amorphous 10:1:1 indium-gallium-zinc oxide, In atom (bonded to 6 O; 3.44 Å from the defect) at an O vacancy holding one H (charge -1; as H on metal; the missing O was bonded to 3 In and 1 Zn; nearest metals In at 2.1 Å, In at 2.1 Å, Zn at 2.2 Å, In at 2.6 Å and Zn at 3.7 Å) by LAK on r2SCAN geometries (remark: such values missed their lab check, which had only other elements; a learned potential made the glass; it may ionize in a larger cell; metals trap two of the electrons, and in HSE06 such forms are almost never as stable as charge +1) -> ¹¹⁵In quadrupolar coupling constant C_Q 151 MHz
amorphous In-Zn-O with In:Zn = 1:2, In atom (with a share of the trapped electrons; neighbours O at 2.08, 2.19 and 2.26 Å; nearest metal Zn at 2.62 Å; 3.16 Å from the defect) at interstitial H (charge -1; as a hydroxyl; nearest metals Zn at 2.4 Å, Zn at 2.5 Å, Zn at 2.5 Å, Zn at 2.5 Å and In at 3.1 Å) by DFT-r2SCAN (remark: such values missed their lab check, which had only other elements; a learned potential made the glass; it may ionize in a larger cell; metals trap two of the electrons, and in HSE06 such forms are almost never as stable as charge +1; includes a lasting rearrangement of the glass) -> ¹¹⁵In quadrupolar coupling constant C_Q -436 MHz, asymmetry parameter of the nuclear quadrupole interaction 0.46
amorphous In-Ga-O with In:Ga = 3:1, In atom (bonded to 6 O; 3.31 Å from the defect) at interstitial H (charge -1; as a hydroxyl; nearest metals In at 2.5 Å, In at 2.5 Å, In at 2.8 Å, In at 3.0 Å and In at 3.3 Å) by LAK on r2SCAN geometries (remark: such values missed their lab check, which had only other elements; a learned potential made the glass; it may ionize in a larger cell; metals trap two of the electrons, and in HSE06 such forms are almost never as stable as charge +1; includes a lasting rearrangement of the glass) -> ¹¹⁵In quadrupolar coupling constant C_Q 157 MHz
amorphous In-Zn-O with In:Zn = 5:1, In atom (with a share of the trapped electrons; neighbours O at 2.19, 2.25, 2.26 and 2.29 Å; nearest metal In at 2.95 Å; 4.56 Å from the defect) at an O vacancy holding one H (charge -1; as H on metal; the missing O was bonded to 3 In; nearest metals In at 1.8 Å, In at 2.1 Å, In at 2.4 Å, In at 3.4 Å and In at 3.6 Å) by DFT-r2SCAN (remark: such values missed their lab check, which had only other elements; a learned potential made the glass; it may ionize in a larger cell; metals trap two of the electrons, and in HSE06 such forms are almost never as stable as charge +1) -> ¹¹⁵In quadrupolar coupling constant C_Q -215 MHz, asymmetry parameter of the nuclear quadrupole interaction 0.22